Crystal	Symmetry	System	Functional	Energy of formation [eV/atom]
RuCoSi4	R-3m	-	DFT-PBE	-0.30
MgCdSe2	P3m1	P3m1 order with 12% unlike pairs	PET-OMat-S (machine-learned potential)	-0.94